DFT results

At the DFT-r2SCAN level, AlZn4 (01-18) (R-3m) shows a work function of 4.17 eV.